First-principles data

r²SCAN gives MnAl2Si in P42/mnm, no. 136 a mean atomic volume of 15.1 Å³/atom.